DFT results

SiO2: α-quartz with 1 O and 3 H added, and 1 Si removed, structure 8a97ce / PBEsol / energy from the start -11.55 eV
Ga4As3Sb / golden rule with model ε(q) on k·p from HSE with spin-orbit coupling, exact exchange interpolated by composition / log10 of the direct electron Auger coefficient Cn -30.90 cm⁶/s
SrPb(OH)4 (P2) / r2SCAN+rVV10 / density 5.01 g/cm³ / energy above competing phases 56 meV/atom / cohesive energy 4.10 eV/atom
CsPaF6 (Cmme) / r2SCAN / volume 20 Å³/atom
Ir3Au/Ru(0001) at −1% strain, 100 °C, 10000 Pa / RPBE / lowest exchange energy with the second layer 0.19 eV / barrier of OH + H 0.49 eV
(100) PdTlPbBi surface (Cmc21) / r2SCAN+rVV10 / work function 4.1 eV
ThNCl (thorium nitride chloride) (P4/nmm) / r2SCAN+D4 / density 8.06 g/cm³ / energy above competing phases -323 meV/atom
Ba3PbO (Imma), no spin / PBE / energy of formation -1.4 eV/atom